DFT results

Compound & Symmetry & Theory & Result \\
\hline
CsScSnI6 & P312 & r2SCAN+rVV10 & average electron effective mass 21.00 m0 \\
Ba2FeSnO6 & P4/mmm & r2SCAN+U & computed band gap with SOC 0.00 eV \\